Calculated properties

* adsorbate-free Si(100) with tilted dimers in a p(2×2) arrangement, band of the Si-N stretch of N bonded to two C and Si (mixed with the motion of the slab's own bonds; one mode per cell) at the reacting site after the step Hf(NEtMe)4 → Hf(NEtMe)3* + NEtMe*, 1.2 nm² per periodic cell: rev-vdW-DF2 (remark: not checked against measurements; the product may have lower forms) IR intensity per cell from the dynamic dipole normal to the surface 2.7 km/mol
* SiO2(101) (α-cristobalite, 4.9 single silanols/nm²), band of the Si-O stretch of OH bonded to Si (mixed with the bend of OH bonded to Si; motion of the slab's own bonds; 3 modes per cell) at the reacting site before the step O-H* + SiMe2(NMe2)2 → O-SiMe(NMe2)2* + CH4, 1.6 nm² per periodic cell: PBEsol (remark: not checked against measurements; rough, from few k-points) in-plane infrared intensity Ix + Iy per cell 470 km/mol
* amorphous Si3N4 with 4.3 F and 4.3 NH per nm², band of the bend of NH bonded to two Si (the lower in wavenumber of 2 such; one mode per cell), 1.2 nm² cell: r²SCAN+rVV10 (remark: not checked against measurements; one small patch, and a learned potential made the glass) IR intensity per cell from the dynamic dipole normal to the surface 0.8 km/mol
* AlN(10-10) fully covered with Al–NH2 and N–H groups (one adsorbate per top-layer Al or N), band of the rock of CH2 bonded to C and N (mixed with the rock of CH3 bonded to C; the lower in wavenumber of 2 such; one mode per cell) at the reacting site after the step N-H* + Hf(NEtMe)4 → N-Hf(NEtMe)3* + HNEtMe, 0.9 nm² per periodic cell: rev-vdW-DF2 (remark: not checked against measurements; the product may have lower forms) IR intensity per cell from the dynamic dipole normal to the surface 14 km/mol
* hydroxylated α-Al2O3(0001), with 15.3 bridging OH per nm², band of the antisymmetric C-H stretch of CH3 bonded to Si (4 modes per cell) at the reacting site after the step O-H* + SiMe2(NMe2)2 → O-SiMe2(NMe2)* + HNMe2, 1.4 nm² cell: PBEsol (remark: not checked against measurements; the product may have lower forms; rough, from few k-points) in-plane infrared intensity Ix + Iy per cell 26 km/mol
* dimerized Ge(100)-(2×1) slab with one Ge–OH and one Ge–H bond per dimer (all Ge–OH on the same side of the row), band of the Ge-O stretch of OH bonded to Ge (2 modes per cell) at the reacting site before the step O-H* + Hf(NMe2)4 → O-Hf(NMe2)3* + HNMe2, 1.3 nm² per periodic cell: PBEsol (remark: not checked against measurements) IR intensity per cell from the dynamic dipole normal to the surface 48 km/mol